ScInN2 in #156 / GW (G0W0 from PBE) / calculated band gap 2.21 eV
Sn5Si7 in #8 / r2SCAN+SOC / calculated band gap 0.00 eV
BaPbSn2S4 in #12 / GW (G0W0 from PBE) / calculated band gap 1.18 eV
zinc-blende ZnO / GLLB-SC / calculated band gap 2.11 eV [experiment: band gap = 3.27 eV (zinc blende)]